Calculated properties

Task: estimate the SCAN result for orthorhombic PdTlCsSe<sub>2</sub> (Imm2, #44).
Answer: CBM effective mass 0.66 m_0

Q: What does r2SCAN give for monoclinic PtTiHfS<sub>6</sub> (Cm, #8) (remark: doubtful)?
A: The CBM effective mass is 0.78 m_0.

Q: What does HLE17 give for RbRhS2 (R-3m)?
A: The CBM effective mass is 0.52 m_0.

Q: What does HSE06+D3 give for orthorhombic C<sub>4</sub>H<sub>6</sub>N<sub>2</sub>S<sub>2</sub>Sn (Pmmn, #59) (pressurized to 1 GPa)?
A: The CBM effective mass is 0.97 m_0.

Task: estimate the GLLB-SC result for monoclinic Al<sub>8</sub>GaInAs<sub>4</sub>P<sub>6</sub> (Pm, #6) (+1.5% biaxial strain parallel to (001)) (remark: doubtful).
Answer: CBM effective mass 0.35 m_0

Q: What does PBEsol give for orthorhombic ZnCu<sub>2</sub>SiS<sub>4</sub> (Pmn2<sub>1</sub>, #31)?
A: The CBM effective mass is 0.21 m_0.

Q: What does r2SCAN give for Ca2Ga2O5 (Ima2) (+2% biaxial strain in the (001) plane)?
A: The CBM effective mass is 0.31 m_0.

Task: estimate the MS1 result for cubic perovskite MnRbCl<sub>3</sub>.
Answer: CBM effective mass 0.88 m_0

Task: estimate the r2SCAN result for Mg7S3Te4 (R3m).
Answer: CBM effective mass 0.28 m_0

Q: What does HSE06 give for orthorhombic Mg<sub>8</sub>SeTe<sub>7</sub> (Fmm2, #42) (-0.75% biaxial strain parallel to (100))?
A: The CBM effective mass is 0.20 m_0.

Task: estimate the PBEsol result for B2 O4 Zn1 (I4/m).
Answer: CBM effective mass 0.62 m_0

Q: What does TASK give for orthorhombic F (Fmmm, #69) (pressurized to 4 GPa)?
A: The CBM effective mass is 1.68 m_0.